Calculated properties

The (110) surface of BaI2O6 (C2/c) (12.3 Å film) was studied in sX-LDA, where its calculated band gap equals 4.93 eV. Cs$_{2}$PtF$_{4}$BrCl (I4mm, no. 107) was studied in N12, where its calculated band gap equals 1.93 eV. The (100) facet of MgHg$_{2}$Se$_{3}$ (Imm2, no. 44) (film thickness 10.8 Å) was studied in hybrid DFT (HSE06), where its calculated band gap equals 1.75 eV. The (010) facet of CsRbAuP (Ama2, no. 40) (film thickness 19.0 Å) was studied in hybrid DFT (HSE06) (remark: doubtful: the gap is so narrow that the bands may be crossed or inverted), where its calculated band gap equals 0.11 eV. SrAg$_{3}$Ga$_{2}$ (C2/m, no. 12) was studied in HSE12s, where its calculated band gap equals 0.00 eV. Within hybrid DFT (HSE06), a slab model of the (001) surface of CaCrO$_{3}$ (~8 Å thick) (remark: not the ground state; doubtful) is found to have a calculated band gap of 0.95 eV. Within DFT (r2SCAN), LaRu$_{2}$Sb$_{2}$ (Fmmm, no. 69) is found to have a calculated band gap of 0.00 eV. The (11$\bar{2}$0) facet of Cd$_{4}$ZnS$_{5}$ (R3m, no. 160) (film thickness 4.0 Å) was studied in DFT (r2SCAN), where its calculated band gap equals 2.59 eV. Within hybrid DFT (HSE06), the (11$\bar{2}$0) facet of Y$_{4}$ZnC$_{2}$Bi (P$\bar{6}$m2, no. 187) (film thickness 3.6 Å) is found to have a calculated band gap of 0.00 eV. Within hybrid DFT (HSE06), the (100) facet of InAl$_{4}$Sb$_{5}$ (I$\bar{4}$, no. 82) (film thickness 19.7 Å) is found to have a calculated band gap of 0.91 eV. Ba4Rh2AgAuN2 (I4/mmm) was studied in DFT (LDA), where its calculated band gap equals 0.00 eV. A slab model of the (10$\bar{1}$0) surface of La$_{3}$CoAl$_{3}$Si$_{2}$ (thickness ≈ 12 Å, indices referred to the ordered cell, Y substituted for the outermost La) was studied in hybrid DFT (HSE06), where its calculated band gap equals 0.00 eV. RhAg$_{8}$ (I4/mmm, no. 139) was studied in hybrid DFT (HSE06), where its calculated band gap equals 0.00 eV. The (101) facet of Y$_{5}$Ru$_{4}$Ni (P4/mmm, no. 123) (film thickness 6.6 Å) was studied in DFT (LDA), where its calculated band gap equals 0.00 eV. The (110) surface of Y4CTe2 (C2/m) (10.9 Å film) was studied in vdW-DF-cx, where its calculated band gap equals 0.00 eV. Within HISS, the (11-20) surface of Ru2Ni2Cu3 (R3m) (3.9 Å film) is found to have a calculated band gap of 0.00 eV. Within HSEsol, a freestanding sheet of CoTeI (C2/m, no. 12) (3 layers thick) is found to have a calculated band gap of 1.16 eV. Within DFT (r2SCAN), the (11$\bar{2}$0) facet of Y$_{3}$PS$_{2}$ (P$\bar{3}$m1, no. 164) (film thickness 7.8 Å) is found to have a calculated band gap of 0.00 eV. Within hybrid DFT (HSE06), the (100) facet of Y$_{2}$ScIn$_{2}$ (P4/mbm, no. 127) (film thickness 7.8 Å) is found to have a calculated band gap of 0.00 eV. Within hybrid DFT (HSE06), the (11$\bar{2}$0) facet of In$_{3}$AlSb$_{4}$ (P3m1, no. 156) (film thickness 11.3 Å) is found to have a calculated band gap of 1.43 eV. AgRh$_{5}$Co$_{6}$Al$_{4}$ (Cm, no. 8) was studied in PBEsol+DMFT, where its calculated band gap equals 0.00 eV. Within hybrid DFT (HSE06), the (010) surface of SrN6 (Fddd) (11.5 Å film) is found to have a calculated band gap of 4.79 eV. Within r2SCAN+D3(BJ), a freestanding sheet of PtSSe (C2/m, no. 12) (1 monolayer) is found to have a calculated band gap of 1.68 eV. Within hybrid DFT (HSE06), the (11$\bar{2}$0) facet of Y$_{4}$SeS$_{2}$ (R$\bar{3}$m, no. 166) (film thickness 9.6 Å) is found to have a calculated band gap of 0.00 eV. Within hybrid DFT (HSE06), YbHg2 (P6/mmm) is found to have a calculated band gap of 0.00 eV. Within HISS, KLiO (Cmce) is found to have a calculated band gap of 4.82 eV. Within hybrid DFT (HSE06), the (11$\bar{2}$0) facet of AlNbCN (P3m1, no. 156) (film thickness 9.7 Å) is found to have a calculated band gap of 0.00 eV. Within hybrid DFT (HSE06), ZrCuSi (Pnma) is found to have a calculated band gap of 0.00 eV. The (100) facet of LaPd$_{5}$Ag$_{2}$ (I4/mmm, no. 139) (film thickness 6.2 Å) was studied in hybrid DFT (HSE06), where its calculated band gap equals 0.00 eV. The (001) facet of V$_{2}$Pt (Fmmm, no. 69) (film thickness 17.6 Å) was studied in hybrid DFT (HSE06), where its calculated band gap equals 0.00 eV. Within rVV10, a freestanding sheet of Hf$_{2}$TaS$_{5}$Te (Cm, no. 8) (2 layers thick) is found to have a calculated band gap of 0.00 eV. LaRu$_{2}$B$_{2}$ (Fddd, no. 70) was studied in DFT-PBEsol, where its calculated band gap equals 0.00 eV.